Calculated properties

TaF3 adsorbed on the Al-terminated Al3Ta(110) surface by rev-vdW-DF2 -> shortest Ta_ads–Ta_surf distance 2.57 Å, minimum bond length from adsorbed-species tantalum to surface aluminum 2.72 Å, minimum bond length from adsorbed-species fluorine to surface aluminum 1.86 Å, longest Ta–F bond in the adsorbed species 2.21 Å